Compound  System  Functional  Remark  Shortest bond from adsorbate B to surface Ta [Å]
B2H6 on bare θ-phase TaN(0001) terminating in Ta  coverage 1.12 per nm², reacted: split into BH (on Ta), 3 × H (on Ta) and BH2 (on Ta), 5 B-H bonds opened  rev-vdW-DF2  the surface is metastable, as it has a lower form  2.15